Simulation summary

crystal, space group, method, NN Ga–Ga separation [Å], shortest La–Ge distance [Å]
LaGa2Ge, P4/mmm, DFT (r2SCAN), 3.10, 3.10